First-principles data

monoclinic YScN2 (space group C2/m) was studied in AM05 (remark: doubtful: the gap is so narrow that the bands may be crossed or inverted), where its computed smallest direct gap equals 0.605 eV.
Within DFT (r2SCAN), hexagonal In2GaAlO6 (space group P-6m2) is found to have a computed smallest direct gap of 2.824 eV.